First-principles data

| compound | space group | system | method | result | measured |
|---|---|---|---|---|---|
| Fe2GaAl | P4/mmm, No. 123 | - | DFT (PBE) | lowest optical phonon at the zone centre (negative if imaginary) 203.8 cm⁻¹ | - |
| In4Au3P7 | R3m, No. 160 | - | PET-MAD-S 1.6 (machine-learned potential) | formation energy -0.05 eV/atom | - |
| MnFe2Co4Ni5 | Pmmm, No. 47 | pressurized to 12 GPa | MACE-MPA-0 (machine-learned potential) | volume 10.6 Å³/atom | - |
| SiO2 | C2, No. 5 | +3.6% [100]/[010] shear strain | PBE0@PBE | computed band gap 8.30 eV | unstrained SiO2 (amorphous, fused silica): band gap = 9.0 eV (298 K) |
| NaBiF2I2 | P4mm, No. 99 | - | PBE+D3 | volume 25.1 Å³/atom | - |
| Fe6GaSn | P4/mmm, No. 123 | pressurized to 15 GPa | DFT (r2SCAN) | density of states within about 0.2 eV of the Fermi level 0.397 states/eV per atom; spin polarisation near the Fermi level -16.84 %; largest spin moment on one atom 2.468 μB | - |
| WMoSe2Te2 | P3m1, No. 156 | +1.5% axial strain along [11-20] at fixed cross-section | rev-vdW-DF2 | hole mass (harmonic mean over directions) 1.100 m_e; energy relative to the unstrained cell 2.293 meV/atom; uniaxial stress, positive in tension 2.183 GPa | - |
| Ti2NbVO8 | C2/m, No. 12 | pressurized to 1.5 GPa | DFT (PBE) | lattice constant a 9.350 Å; lattice constant b 5.951 Å; lattice constant c 4.677 Å; density 4.691 g/cm³; mean distance to the nearest neighbour 1.975 Å; shortest distance from V to its first shell of neighbours 1.990 Å | - |
| ZrSiO4 | Cmmm | - | DFT-LDA | computed band gap 1.25 eV | ZrSiO4 (amorphous): band gap = 6.0 eV |
| Li4NaF5 | I4/mmm, No. 139 | - | DFT (PBEsol) | electron effective mass 0.83 m_e | - |
| Y2O3 | P-3m1, No. 164 | same cell size and shape as La2O3 | hybrid DFT (HSE06) | computed band gap 5.01 eV | unstrained Y2O3 (Ia-3): band gap = 5.6 eV (approximate) |
| rutile VO2 | - | - | DFT (PBEsol) | density of states within about 0.2 eV of the Fermi level 0.506 states/eV per atom; spin polarisation near the Fermi level 83.19 %; largest spin moment on one atom 0.802 μB | - |